First-principles data

formula; case; functional; result
the gas-phase ligand exchange TiH3I + BH3 → TiH4 + BH2I; -; ωB97X-D3(BJ); "internuclear separation of the reacting Ti–I bond in the first reactant 2.51 Å; first-reactant Mayer bond order for the Ti–I bond that undergoes reaction 1.20; atomic charge of Ti in the first reactant from Hirshfeld population analysis 0.46 e; separation between the B and H atoms of the second reactant's reacting bond 1.20 Å; Mayer bond order of the second reactant's reacting boron–hydrogen bond 0.98; Hirshfeld atomic charge q(B) in the second reactant 0.18 e"
product-side complex in the gas-phase protolytic ligand exchange TiH3I + H2 → TiH4 + HI; singlet; ωB97X-D3(BJ); "Ti–I distance (bond broken in the reaction) 2.77 Å; MBO of the Ti–I bond that breaks in the reaction 0.51; interatomic distance for the H–H bond that undergoes cleavage 3.62 Å; Mayer bond order of the H-H bond cleaved in the reaction 0.00; Ti-H internuclear distance for the bond formed in going from reactants to products 1.71 Å; Mayer bond order of the Ti–H bond formed in the reaction 0.96"